DFT results

Calculations on C on Al's site next to interstitial O in alpha-Al2O3 (space group R-3c) (charge +1, C1 symmetry, local vibrational mode: the 2nd highest of 4, shared by the defect's C and O) with r2SCAN (remark: its lab check passed, but had no case like this) yield a harmonic vibrational frequency shift on substituting ¹³C for the defect's ¹²C of -29.5 cm⁻¹ and a harmonic wavenumber shift Δν on substituting ¹⁸O for ¹⁶O at the defect's oxygen site of -8.6 cm⁻¹.
Calculations on an O atom (bonded to 4 In and 1 Ga at 1.93 to 2.49 Å) in In-Ga-Zn oxide (amorphous, 2:2:1 metal atomic ratio) (melt-quench model no. 2, without defects) with HSE06 on r2SCAN geometries (remark: such values missed their lab check; a learned potential made the glass) yield a ¹⁷O quadrupole coupling C_Q (eQV_zz/h) of 1.78 MHz.
Calculations on an O atom (bonded to 1 Ga and 3 Zn; 3.27 Å from the defect) at an O vacancy (charge 0; the missing O was bonded to 4 Zn; nearest metals Zn at 1.5 Å, Zn at 1.5 Å, Zn at 1.8 Å, Ga at 2.9 Å and Zn at 3.0 Å) in amorphous Ga-Zn oxide (Ga:Zn = 1:2) with r2SCAN (remark: not checked against measurements; a learned potential made the glass; with the core hole its sign may differ) yield an O 1s binding energy shift in the initial-state approximation, relative to the O mean in the pristine film of -0.65 eV and an initial-state O 1s core-level binding energy shift relative to the same atom in the defect-free structure of -0.21 eV.
Calculations on the reaction [C6H6N]* + MoO2Cl2 → Cl* + [C6H6N]MoO2Cl at a full inhibitor layer of aniline (bound by aniline + OH* → C6H6N* + H2O; 4.3 per nm²), less one molecule per cell, on amorphous InGaZnO4 with 6.9 OH per nm² (1.16 nm² cell) with HSE06-D3(BJ)//r2SCAN+rVV10 (remark: not checked against measurements; one patch of a glass that a learned potential made; the slab has a lower form) yield a reaction energy including product desorption, relative to the separated reactants of 0.85 eV.
Calculations on the aqueous hydrolysis of the silicon model compound Si(OH)3-SiH3 at the Si-Si bond (1 further explicit water, in pure water, associative path) with PBE0-D3(BJ)/SMD//B3LYP-D4 (remark: this method missed its lab check) yield a ΔGRC relative to isolated reactants (T = 25 °C) of 7.8 kJ mol⁻¹, a free energy of intermediate 1 (adduct) at 25 °C with respect to the separated reactants of 67.8 kJ mol⁻¹, a G_rel(TS2) for Si-Si scission and H transfer (T = 25 °C, isolated reactants = 0) of 113.2 kJ mol⁻¹, a ΔG(IM2) relative to isolated reactants (bond cleaved, new group on central atom, T = 25 °C) of 97.5 kJ mol⁻¹, a Gibbs free energy of TS3 (2 H transfers) relative to the separated reactants at 25 °C of 100.8 kJ mol⁻¹ and a Gibbs free energy of the product complex relative to the separated reactants at 25 °C of -81.1 kJ mol⁻¹.
Calculations on the gas-phase abstraction reaction of H atoms with MoOCl4 to give MoOCl3 and HCl with PW6B95-D3(BJ)//ωB97X-D3(BJ) (remark: the same calculation in ωB97M-V missed its lab check on transition metals' reaction enthalpies) yield an enthalpy of reaction at 298 K of -229.1 kJ mol⁻¹.
With DD-PBE0, we obtain for H2 as a molecular interstitial in an amorphous oxide with cation composition In:Ga = 1:1 (avg. of sites next to voids, EC − EF = 0, ref. H2(g)) (remark: a learned potential made the glass; not checked against measurements) a formation energy of the 0 charge state without dissociation of H2 of 0.28 eV.
With PBEsol, we obtain for diffusion of the Ga_Nb-V_Nb complex in Nb (niobium) (path: the lowest for long-range travel) (remark: this method makes the host too soft in shear; an unconfirmed saddle; this method missed its lab check) a migration barrier at a hydrostatic volumetric strain of -1.5% of 0.628 eV, a migration barrier at a hydrostatic volumetric strain of +1.5% of 0.565 eV, an Em at -2% biaxial (110) in-plane strain, most favourable orientation of 0.583 eV, an Em at +2% biaxial (110) in-plane strain, most favourable orientation of 0.575 eV, an Em under [100] uniaxial stress at -1% strain (most favourable orientation) of 0.612 eV and an Em under [100] uniaxial stress at +1% strain (most favourable orientation) of 0.612 eV.
With DD-PBE0, we obtain for Cl on O's site in amorphous In-Zn oxide (In:Zn = 5:1) (at an O site originally bonded to Zn at 1.93 Å, In at 2.10 Å, In at 2.14 Å) (remark: a learned potential made the glass; not checked against measurements; one site in one model) an O-vacancy filling reaction energy vs. ½Cl2 (q_empty = 0, q_filled = +1, EF at CBM, favorable below zero) of -2.58 eV and an O-vacancy filling reaction energy vs. ½Cl2 (q_empty = +2, q_filled = +1, EF at CBM, favorable below zero) of -1.69 eV.
With rev-vdW-DF2, we obtain for CH3NHCH adsorbed on the W (110) facet (remark: this method missed its lab check) a formation energy referenced to gas-phase CH4, NH3 and H2 of 0.77 eV.
Calculations on the gas-phase dissociation AlMe2I⁻ → AlMe2 + I⁻ with ωB97M-V//ωB97X-D3(BJ) (remark: not checked against measurements) yield a D(0 K) of 1.33 eV.
Calculations on an ordered monolayer of the carboxylic acid C7H5F9O2 (R-COOH → RCOO* + H*, R = 1H,1H,2H,2H-perfluorohexyl, H* on a surface anion) on adsorbate-free Cu2O(111) (coverage 3.23 molecules nm⁻², 1 per surface cell) with optB88-vdW on rev-vdW-DF2 geometries (remark: not checked against measurements; a non-stoichiometric surface may be more stable; protons moved, so the layer isn't quite the equation's product; includes a rearrangement of the surface) yield an average reaction energy per adsorbate (uncoated surface and gas as reference, negative = favourable) of -2.29 eV.
Calculations on the reaction Ti(CH3NCH2)(N(CH3)2)3* → Ti(N(CH3)2)3* + CH3NCH2* on Si-terminated C49-TiSi2(021) (axes a < c < b) with rev-vdW-DF2 (remark: the saddle has no imaginary mode on a rigid slab; the barrier may be too low, as DFT didn't follow the whole path) yield a TS Ti···N distance (bond cleavage) of 3.13 angstrom, a q_Bader(ads) at the TS of -1.60 e and a ZPVE correction to the forward barrier height of -0.02 eV.
With PBEsol, we obtain for the band of the symmetric C-H stretch of CH2 bonded to two C (one mode per cell) at the reacting site after the step O-H* + Ru(EtCp)(dmpd) → O-Ru(EtCp)* + Hdmpd (dmpd = 2,4-dimethylpentadienyl) on (101)-oriented alpha-cristobalite SiO2 with 4.9 Q3 Si-OH surface sites per nm² (lateral cell size 1.6 nm²) (remark: not checked against measurements; the product may have lower forms) an IR intensity per cell from the dynamic dipole normal to the surface of 16 km/mol.
Calculations on an O atom (neighbours Ga at 1.86 Å (which has 5 O), Ga at 1.89 Å (4 O), Ga at 1.89 Å (4 O)) in amorphous Ga2O3 (pristine structure from quench run 3, 1 eV line broadening, absolute energy scale set by the measured peak of ZnO) with r2SCAN with half a core hole (remark: such values missed their lab check; a learned potential made the glass) yield an O K-edge absorption onset at a cross section of 0.25 Mb of 533.50 eV, an O K-edge XAS centroid (528–548 eV) of 539.41 eV, a position of the 1st of 2 absorption peaks at the O K edge of 535.5 eV and an O K-edge absorption peak energy (2nd of 2 peaks) of 538.1 eV.
Calculations on gaseous Ir(dmae)⁻ (quartet, anion of: (2-dimethylaminoethoxo)iridium) with ωB97X-D3(BJ) (remark: a ground state's spin is unsure) yield a charge on the Ir atom from Hirshfeld population analysis (HPA) of -0.51 e, a Hirshfeld charge on the 2-dimethylaminoethoxo ligand of -0.49 e, an unpaired spin population on iridium from Hirshfeld analysis of 2.70 and a Hirshfeld spin population on the 2-dimethylaminoethoxo ligand of 0.30.
Calculations on the gas-phase reaction NbBr5 → NbBr4 + Br with a collision-limit estimate on CCSD(T)//PBE0-D3(BJ) (remark: not checked against measurements) yield a log10 of the upper-bound first-order rate constant (s⁻¹) in the high-pressure limit at 200 °C of -5.7, a log10 of the upper-bound first-order rate constant (s⁻¹) in the high-pressure limit at 300 °C of -1.8 and a log10 of the upper-bound first-order rate constant (s⁻¹) in the high-pressure limit at 400 °C of 1.0.
With rev-vdW-DF2, we obtain for CpAl(N(CH3)2)(ads) → Al(N(CH3)2)(ads) + Cp(ads) on the Al/Co-terminated (110) surface of CoAl (remark: this method puts whole depositions too far uphill) a ΔrE for separately adsorbed species of 0.06 eV.
Calculations on W substituting for Al at the Σ3 (112)[1-10] symmetric tilt grain boundary in CsCl-type RuAl (most stable site, one solute atom per 0.87 nm²) with r2SCAN (remark: the host has moments that may be an artifact) yield a shortest W-Ru distance from the solute of 2.53 angstrom, a shortest W-Al distance from the solute of 3.02 angstrom, a net atomic charge of the W solute (Bader) of 0.86 e and a Voronoi polyhedral volume of the W solute atom of 13.9 Å^3.
With r2SCAN, we obtain for an isolated [001] nanowire with a diameter of 0.44 nm, made of PtSi (platinum silicide) (space group Pnma) (Pt3Si3 per period, 6 atoms in total) (remark: not checked against measurements; partly reconstructed from the ideal cut) an excess energy with respect to bulk at 0 K of 1.399 eV/atom and an effective surface energy γ_eff at 0 K (excess energy per nominal area) of 1.63 J m-2.
With r2SCAN-D4/SMD//B3LYP-D4, we obtain for Si-H scission by OH⁻ (aq., SiH(GeH3)F-H cluster for SiGe) (associative pathway, 3 additional explicit waters, etchant concentration 1 mol/L) (remark: this method missed its lab check; in ωB97M-V/SMD it lies below a neighboring minimum, so is no barrier from that side) a ΔG‡ for H transfer via TS3 measured from the separated reactants at 25 °C of -2.2 kJ mol⁻¹.
With r2SCAN + T-matrix and Boltzmann transport, we obtain for H on Sb's site in zinc-blende GaSb (space group F-43m) (charge -2, H relaxed off the site, like an interstitial beside a vacancy, no free-carrier scattering, 1e20 defects/cm³) (remark: this method missed its lab check on dopants that give free carriers; the defect's scattering is probably a little low; rough, as an atom is too loosely held to be harmonic) a lattice thermal conductivity κL at 200 K of 10.7 W/(m K), a lattice thermal conductivity κL at 400 K of 7.18 W/(m K) and a lattice thermal conductivity κL at 600 K of 5.54 W/(m K).
With r2SCAN+rVV10 + harmonic transition-state theory on rescaled rev-vdW-DF2 geometries and vibrations, we obtain for carbon ingress at the (111) face of iridium (1.7 × 10¹⁴ C atoms/cm², migration from the most favorable site no deeper than 2.15 Å to the most favorable one 2.15–4.3 Å deep) a log₁₀ k (T = 200 °C, k in s⁻¹) of -20.2, a log₁₀ k (T = 300 °C, k in s⁻¹) of -14.4 and a log₁₀ k (T = 400 °C, k in s⁻¹) of -10.4.
Calculations on an O vacancy near the interface of HfO2/SiO2 on Si(001) (0.1 Å into the amorphous HfO2 from interface 2, the first interface of SiO2 with HfO2, at a site bonded to 2 Hf + 1 Si) with HSE06 (remark: one site in one model; this method missed its lab check) yield an isotropic Hf-177 hyperfine coupling constant of the atom with the largest spin density, charge state -1 of 124.5 MHz.